{"compound": "O vacancy with added 2 F near the interface of nitrided SiO2 on the polar faces of 4H-SiC", "system": "nitrided a-SiO₂ on 4H-SiC(0001), Si face, interface 1, 0.9 Å into the SiO₂", "method": "HSE", "remark": "one site in one model; shallow levels aren't counted", "lowest-energy charge state throughout the 4H-SiC gap [e]": 0.00}